Computed values

Formula, Space group, Case, Functional, Density of states within about 0.4 eV of the Fermi energy [states/eV per atom]
Ru₂CoAgAl₄, No. 166, -, hybrid DFT (HSE06), 0.296
L12 VIr₃, -, "substitutional In on the vanadium site, 1-in-8 replacement", SCAN+rVV10, 0.561